Compound & Symmetry & System & Functional & Remark & Result \\
\hline
MoW9Ta2 & P-3m1 & - & MS-PBEl & - & DOS within ~0.4 eV of EF 0.384 states/eV per atom \\
Be8CoIrAl2 & P-4m2 & -1% uniaxial strain along [100] & PET-OMAD-S (machine-learned potential) & - & E(ε) − E(0) 0.877 meV atom⁻¹; applied uniaxial stress (σ > 0 for tension) -3.190 GPa \\
TiMnAgS4 & Imma & - & PBEsol+DMFT & - & largest paramagnetic-state d-shell local moment at long times 3.836 μ_B; largest equal-time local magnetic moment of any d shell 3.968 μ_B \\
Sn2S3Se & P-1 & -1.2% biaxial strain in the (001) plane & rev-vdW-DF2 & - & atomic volume 23.9 Å³ per atom \\
Sb2S3 & R-3c & - & r2SCAN-L & - & median optical excitation energy 3.620 eV \\
Pd3Np & Pm-3m & - & r²SCAN & - & magnetic moment per atom 0.00 Bohr magnetons per atom \\
W3MoTe8 & Imm2 & +1% biaxial strain in the (010) plane & rev-vdW-DF2 & - & atomic volume 25.8 Å³ per atom \\
WCrB8 & Pmn2_1 & at 12 GPa & r²SCAN & - & theoretical band gap Eg 0.00 eV \\
Zr4TiRuN6 & Amm2 & - & PET-OMat-S (machine-learned potential) & - & atomic volume 11.7 Å³ per atom \\
HfMg2SbO6 & R3 & - & AM05 & doubtful: it includes the strain energy of another functional's geometry & enthalpy of formation -2.44 eV per atom \\
AlRbP & C2/m & +1.6% uniaxial strain along [010] & r²SCAN & - & effective mass of electrons 0.48 m₀ \\
LuSr2AsO6 & C2/m & - & r²SCAN & doubtful & harmonic average of the effective mass of holes over crystal directions 2.068 m₀ \\
Fe4CoGa5 & P4/mmm & +2% biaxial strain in the (001) plane & GGA-PBEsol & - & unit-cell edge length a 2.908 Å; c-axis length 13.93 Å; volumetric mass density 8.891 g/cm³; mean nearest-neighbour (NN) spacing 2.481 Å; minimum distance from Co to its nearest neighbors 2.487 Å; longest Co–X distance (X = first-shell neighbor) 2.487 Å \\
AgAuBr6 & P312 & - & rMS-RPBEl & - & enthalpy of formation 0.05 eV per atom \\
Ni2Co2Hf3Si5 & Pmm2 & - & r²SCAN & - & atomic volume 15.2 Å³ per atom \\
Sn3Ge3Cl16 & P1 & +3% uniaxial strain along [100] & r2SCAN+rVV10 & - & harmonic average of the effective mass of holes over crystal directions 1.181 m₀; E(ε) − E(0) 1.937 meV atom⁻¹; applied uniaxial stress (σ > 0 for tension) 0.754 GPa \\